NbFe4Al7 (space group P4/mmm)
functional: DFT-r2SCAN
largest local moment: 2.37 μ_B
saturation magnetisation μ_0M_s: 0.11 T
absolute spin polarisation at the Fermi level: 13 %

CeScCdH7 (space group C2/m)
functional: r2SCAN+rVV10
formation energy per atom: -0.38 eV per atom

Cu4PdO5 (space group Cccm), (151) surface
functional: DFT-r2SCAN
IP: 5.44 eV

YCF7 (space group I4/mcm)
functional: r2SCAN+rVV10
volume: 10.7 Å³ per atom

Mo(NH3)4O(OH)·2H2O (space group Cm)
functional: DFT-HSE06
calculated energy gap: 1.66 eV

MgGeTeO<sub>6</sub> (space group P4<sub>2</sub>nm, No. 102)
functional: r2SCAN+U+rVV10
formation energy per atom: -1.90 eV per atom

Mn<sub>5</sub>Zn<sub>3</sub>O<sub>8</sub> (space group Pmc2<sub>1</sub>, No. 26)
functional: r2SCAN+U
formation energy per atom: -1.86 eV per atom

Ba<sub>6</sub>Si (space group P2<sub>1</sub>/c, No. 14)
functional: DFT-r2SCAN
density ρ: 3.64 g/cm3
cohesive energy: 2.60 eV per atom
DOS(E<sub>F</sub>): 0.43 per eV per atom

SrI2-type calcium dichloride
functional: the relaxation of a second structure type (r2SCAN)
change in DFT band gap on going to the rutile structure: -0.22 eV
ΔV/V<sub>initial</sub> (initial phase → rutile phase): 13.7 %

(010) Fe<sub>5</sub>Si<sub>3</sub> surface (space group Pbam, No. 55)
functional: DFT-r2SCAN
E<sub>vac</sub> − E<sub>F</sub>: 4.58 eV

Ca2Fe3IrSi4 (space group P1), double counting: fixed, bands: r2scan, kelvin: 600
functional: r2SCAN+DMFT at 600 K with a fixed double counting
minimum of the magnetic-ion character at the VBM and at the CBM (DMFT, 0 if gapless or if the gap is set by a wide band): 0.00 %

TiSrO<sub>2</sub> (space group R-3m, No. 166)
functional: r2SCAN+U
volume: 13.3 Å³ per atom

VMgO<sub>2</sub> (space group Pmmn, No. 59)
functional: r2SCAN+U
stabilisation energy of spiral magnetic order with respect to the lowest-energy collinear order: 2.3 meV per magnetic atom
spin-spiral rotation angle per unit length: 475 ° per nm
modulation period of the spiral spin structure: 8 Å
departure from collinearity between the closest mutually rotated neighbouring moments in the spiral: 71 °

TiNi<sub>2</sub>BaO<sub>6</sub> (space group C2/m, No. 12)
functional: r2SCAN+U
net magnetization: 0.00 Bohr magnetons per atom

FeMn<sub>2</sub>MoSm<sub>2</sub>Ge<sub>4</sub> (space group P-4m2, No. 115)
functional: DFT-r2SCAN
volume: 18.4 Å³ per atom

SiO2 (space group Pnma)
functional: DFT-r2SCAN
net magnetization: 0.00 Bohr magnetons per atom

TcCrNa<sub>2</sub>O<sub>6</sub> (space group P2<sub>1</sub>/c, No. 14)
functional: r2SCAN+U
incompressibility: 140 GPa

Rh4Zn3Ge (space group Im-3m)
functional: DFT-r2SCAN
formation energy per atom: -0.54 eV per atom

SrSc2SiO6 (space group Pnma)
functional: PET-MAD, harmonic, on a structure that the potential relaxed and DFT didn't
lowest Γ-point optical phonon frequency from a machine-learned potential (negative if imaginary): 78 cm⁻¹
highest zone-centre mode wavenumber from an ML force field neglecting LO/TO splitting: 995 cm⁻¹
minimum phonon frequency over cell-doubling q-points with a machine-learned interatomic potential (negative values denote imaginary frequencies): 47 cm⁻¹
MLIP minimum phonon frequency ω<sub>min</sub> (negative if imaginary, otherwise 0): 0 cm⁻¹
highest phonon wavenumber calculated with a machine-learning force field: 1022 cm⁻¹
first moment of the normalised phonon DOS from a machine-learned potential: 400 cm⁻¹

Be<sub>12</sub>Au (space group I4/mmm, No. 139)
functional: DFT-r2SCAN
net magnetization: 0.00 Bohr magnetons per atom

Al<sub>6</sub>Cr<sub>8</sub>Th<sub>3</sub>YC<sub>6</sub> (space group Cm, No. 8)
functional: DFT-r2SCAN
net magnetization: 0.00 Bohr magnetons per atom

In<sub>5</sub>Ru<sub>2</sub>Mg<sub>3</sub> (space group P1, No. 1)
functional: DFT-r2SCAN
net magnetization: 0.00 Bohr magnetons per atom

CoWO6C (space group R3)
functional: r2SCAN+U+rVV10
volume: 10.5 Å³ per atom

ZrZnBi2 (space group Pnma)
functional: r2SCAN+rVV10
density ρ: 9.93 g/cm3
E<sub>hull</sub> (compound itself excluded from the hull): 86 meV per atom
cohesive energy: 3.41 eV per atom
DOS(E<sub>F</sub>): 0.36 per eV per atom

Ta<sub>2</sub>Zr<sub>3</sub>Nd (space group P4/nmm, No. 129)
functional: DFT-r2SCAN
formation energy per atom: 0.07 eV per atom

manganese(IV) oxide (space group I4/m, No. 87)
functional: r2SCANh
calculated energy gap: 2.61 eV
experiment: band gap 1.3 eV (α)

L12 PtCo<sub>3</sub>, double counting: fixed, bands: r2scan, kelvin: 600
functional: r2SCAN+DMFT at 600 K with a fixed double counting
minimum of the magnetic-ion character at the VBM and at the CBM (DMFT, 0 if gapless or if the gap is set by a wide band): 0.00 %

Cr<sub>2</sub>NiGeO<sub>6</sub> (space group R3, No. 146)
functional: DFT-r2SCAN
density ρ: 5.77 g/cm3
E<sub>hull</sub> (compound itself excluded from the hull): 30 meV per atom
cohesive energy: 5.24 eV per atom

K18BiP5 (space group Cm)
functional: r2SCAN+rVV10
volume: 35.7 Å³ per atom

WYO<sub>4</sub> (space group Cmmm, No. 65)
functional: r2SCAN+U
volume: 13.1 Å³ per atom

ZrPtAg<sub>2</sub>O<sub>5</sub> (space group P2<sub>1</sub>/c, No. 14)
functional: DFT-r2SCAN
net magnetization: 0.00 Bohr magnetons per atom

VSbF<sub>8</sub> (space group Imm2, No. 44)
functional: r2SCAN+rVV10
density ρ: 4.83 g/cm3
E<sub>hull</sub> (compound itself excluded from the hull): 130 meV per atom
cohesive energy: 4.17 eV per atom